DFT results

Within DFT (PBE), HfW2TiO8 [Pmmm] is found to have a density of electronic states g(E) within roughly 0.4 eV on either side of the Fermi level of 0.605 states/eV per atom.
The neutral Al vacancy (6-fold site) in Cu2Al3 [P-3m1] (45 atoms per supercell) was studied in DFT (PBE), where its density of electronic states g(E) within roughly 0.4 eV on either side of the Fermi level equals 0.275 states/eV per atom.
Neutral antisite Rh on the Y sublattice in YRh2 [Fd-3m] (24 atoms per supercell) was studied in DFT (PBEsol), where its density of electronic states g(E) within roughly 0.4 eV on either side of the Fermi level equals 0.892 states/eV per atom.
WMo2VS8 [Cm] was studied in optB88-vdW, where its density of electronic states g(E) within roughly 0.4 eV on either side of the Fermi level equals 0.244 states/eV per atom.
A Zr-on-Hf substitution in HfVSi [P4/nmm] (x_Zr = 12.5%) was studied in r2SCAN meta-GGA, where its density of electronic states g(E) within roughly 0.4 eV on either side of the Fermi level equals 0.447 states/eV per atom.
Within DFT-LDA, a Zr-on-Ti substitution in C15 TiCo2 (x_Zr = 25%) is found to have a density of electronic states g(E) within roughly 0.4 eV on either side of the Fermi level of 1.389 states/eV per atom.
Within DFT (PBEsol), Pt substituting for Cu (site 2 of 2) in Ti3Cu2Al2 [I4mm] (25% Pt) is found to have a density of electronic states g(E) within roughly 0.4 eV on either side of the Fermi level of 0.748 states/eV per atom.
A Te-on-As substitution in a sheet of Fe2AsI (x_Te = 25%) was studied in DFT-LDA, where its density of electronic states g(E) within roughly 0.4 eV on either side of the Fermi level equals 0.572 states/eV per atom, its spin polarisation of the electronic states near the Fermi level equals -0.58 %, its total magnetization of the cell equals 21.17 μB and its maximum local spin moment equals 2.602 μB.
Within DFT (PBEsol), Sn substituting for Al (site 2 of 3) in ReAl6 [Cmcm] (1 in 24) is found to have a density of electronic states g(E) within roughly 0.4 eV on either side of the Fermi level of 0.266 states/eV per atom.
Within r2SCAN meta-GGA, a P-on-B substitution in YRu3B2 [P6/mmm] (x_P = 25%) is found to have a density of electronic states g(E) within roughly 0.4 eV on either side of the Fermi level of 0.510 states/eV per atom.
CdFeO2 [R-3m] was studied in DFT (PBEsol), where its density of electronic states g(E) within roughly 0.4 eV on either side of the Fermi level equals 0.606 states/eV per atom, its spin polarisation of the electronic states near the Fermi level equals -93.63 % and its maximum local spin moment equals 3.694 μB.
Hf3TiC2N2 [R3m] was studied in DFT (PBEsol), where its density of electronic states g(E) within roughly 0.4 eV on either side of the Fermi level equals 0.255 states/eV per atom.
The neutral Ti vacancy in ZrTiH4 [C2/m] (24 atoms per supercell) was studied in WC (remark: doubtful: the average over energy may be far from the value at the Fermi level itself, and can even change the other way), where its density of electronic states g(E) within roughly 0.4 eV on either side of the Fermi level equals 0.304 states/eV per atom.
anti-rutile dititanium nitride was studied in WC, where its density of electronic states g(E) within roughly 0.4 eV on either side of the Fermi level equals 0.522 states/eV per atom.
A Fe-on-Ru substitution in TaRu3 [Pm-3m] (site fraction 1/24) was studied in DFT (PBEsol), where its density of electronic states g(E) within roughly 0.4 eV on either side of the Fermi level equals 1.108 states/eV per atom, its spin polarisation of the electronic states near the Fermi level equals -3.19 %, its total magnetization of the cell equals 1.848 μB and its maximum local spin moment equals 2.070 μB.
RhCuAl2 [P4/mmm] was studied in r2SCAN meta-GGA, where its density of electronic states g(E) within roughly 0.4 eV on either side of the Fermi level equals 0.301 states/eV per atom.